DFT results

Q: What does r2SCAN+rVV10 give for the yttrium aluminum arsenide YAlAs2 (Pnma, orthorhombic)?
A: The theoretical energy gap is 0.4 eV.

Task: estimate the DFT (PBEsol) result for the (11-22) face of magnesium vanadium boride MgV2B6 (P6_3/mmc, hexagonal).
Answer: work function Φ 4.4 eV

Task: estimate the r2SCAN+DMFT at 600 K with a fixed double counting, paramagnetic result for Sc3Zr2Co4Pd6Al5 (I-4m2, tetragonal) (double counting: fixed, bands: r2scan, kelvin: 600).
Answer: charge gap of the paramagnetic DMFT solution 0.0 eV, largest PM-state long-lived site magnetic moment along one axis calculated with DMFT 0.60 μ_B and largest instantaneous local magnetic moment along one axis from DMFT 1.46 μ_B

Task: estimate the r2SCAN meta-GGA result for the strontium lanthanum iron silicide SrLaFe4Si4 (P4/mmm, tetragonal).
Answer: density 5.38 g/cc, energy relative to competing phases 73 meV atom⁻¹, cohesive energy (E_coh) 4.67 eV atom⁻¹ and DOS at EF 0.47 per eV per atom

Q: What does r2SCAN+rVV10 give for MnRhBi3 intermetallic (Cmmm, orthorhombic)?
A: The formation energy from the elements is -0.2 eV atom⁻¹.

Task: estimate the r2SCAN meta-GGA result for the (01-13) ZnAt2 surface (P-3m1, trigonal).
Answer: E_surf 0.1 J/m²

Q: What does r2SCAN+rVV10 give for LiInTe2 (P-4m2)?
A: The bulk modulus B0 is 30 GPa.

Q: What does r2SCAN meta-GGA give for MgMn2Zn intermetallic (Fm-3m, cubic)?
A: The largest atomic magnetic moment is 3.98 μ_B, the saturation magnetization is 0.00 T, the unsigned degree of spin polarisation at EF is 0.00 % and the FM stabilisation energy against the most favourable competing order is -64 meV per magnetic atom.

Task: estimate the r2SCAN meta-GGA result for Ta3Nb3Ir22 intermetallic (R3, rhombohedral).
Answer: formation energy from the elements -0.6 eV atom⁻¹

Task: estimate the r2SCAN+rVV10 result for PtCu2P2 (P21/c).
Answer: cell volume per atom 15 Å³ per atom

Q: What does r2SCAN+U+rVV10 give for Fe2(SO4)2(OH)2·7H2O (P1, triclinic)?
A: The formation energy from the elements is -1.3 eV atom⁻¹.

Q: What does r2SCAN meta-GGA give for the yttrium osmium oxide YOsO4 (P2_1/c, monoclinic)?
A: The theoretical energy gap is 1.0 eV.